When an O atom (bonded to 1 In, 1 Ga and 1 Zn; 3.49 Å from the defect) at an O vacancy holding one H (charge +1; as H on metal; the missing O was bonded to 1 In and 2 Zn; nearest metals Zn at 1.8 Å, In at 2.2 Å, Zn at 2.9 Å, Ga at 3.1 Å and Ga at 3.2 Å) in low-density amorphous InGaZnO4 (5.24 g/cm³) is calculated with HSE06 on r2SCAN geometries (remark: such values missed their lab check; a learned potential made the glass), the quadrupole coupling C_Q of ¹⁷O is 4.96 MHz.